Simulation summary

We ran DFT (r2SCAN) on V2Pd2Pt in Cmmm and found that its average volume per atom is 14.7 Å³ per atom.
We ran DFT (r2SCAN) on VWCoIr in Pmmm and found that its average volume per atom is 13.3 Å³ per atom.